With r2SCAN+rVV10, we obtain for an F atom (bonded to Ge of the surface; F-surface Ge 1.74 Å) of reacted ClF3 (split into ClF (with no bond to the surface) and 2 × F (on Ge)) on OH/H-terminated Ge(100)-(2×1) (one of each per dimer, all OH on the same side of the dimer row) (coverage 0.78 per nm²) (remark: other products may be lower) a height above the topmost non-hydrogen atom of the adsorbate-free surface of 0.1 Å.
Calculations on a C atom (bonded to O and Co; C-O 1.14 Å, C-Co 1.78 Å) of intact adsorbed Co(CO)3(NO) on OH-terminated m-HfO<sub>2</sub>(-111) (terminal OH: 2.3 nm⁻², bridging OH: 2.3 nm⁻²) (coverage 0.76 per nm²) with r2SCAN+rVV10 (remark: a bond of the surface opens) yield a height above the topmost non-hydrogen atom of the adsorbate-free surface of 3.1 Å.